Computed values

a-Si₃N₄ surface bearing 4.3 NH₂ groups and 4.3 NH groups per nm², triethylaluminium adsorbed, 1.16 nm² periodic slab, gas held at 10 Pa by transition-state theory on ωB97M-V//r2SCAN+rVV10 (remark: not checked against measurements; one patch of a glass that a learned potential made; the slab has a lower form) => log10 of the equilibrium fractional coverage by the intact molecule, ignoring reactions (250 °C) 0.0